r²SCAN predicts that orthorhombic CrZrGe (space group Pnma) has a magnetic moment of 0.0 μ_B/atom.
r²SCAN predicts that hexagonal SnFe<sub>3</sub>Ta<sub>2</sub> (space group P6<sub>3</sub>/mmc) has a magnetic moment of 0.0 μ_B/atom.